Computed values

| Crystal | Symmetry | Case | Functional | Remark | Result |
|---|---|---|---|---|---|
| CdMgSSe(0 1 0) | No. 8 | 8.3 Å film | HSE06 | - | electron affinity χ 3.52 eV |
| Ag2In | - | (101) film, about 8 Å thick ({610} on the underlying cubic axes) | HSE06 | - | D(E) averaged from about 0.2 eV below to about 0.2 eV above E_F 0.330 states/eV per atom |
| BaF12Mn2Sr | No. 166 | - | SevenNet-l3i5 (machine-learned potential) | - | average volume per atom 13.9 Å^3/atom |
| CeIn5Ir | No. 123 | Ga on the In site (12-fold site), 1 in 20 | PBEsol+SOC | doubtful | cell spin magnetic moment 2.617 μB |